r²SCAN gives ZrIrPtIn (I-4m2) a bare conduction-electron plasma energy Ep of 2.09 eV, a lowest bare plasma energy over all polarisations of 1.74 eV, a lowest plasmon energy of 14.00 eV, a solar absorptivity of the opaque material of 45 %, a VLT (10 nm film) of 17 % and a width of the hyperbolic frequency range of 0.00 eV.
r²SCAN gives B19 RhMo a main component Vzz of the EFG tensor at Mo of -4.92 ×10²¹ V/m², a Mo quadrupolar asymmetry parameter ηQ of 0.05, an absolute value of eQV_zz/h at the molybdenum nucleus of 2.62 MHz, a highest ν_NQR(Mo) of 0.785 MHz, a main component Vzz of the EFG tensor at Rh of 1.67 ×10²¹ V/m² and a Rh quadrupolar asymmetry parameter ηQ of 0.76.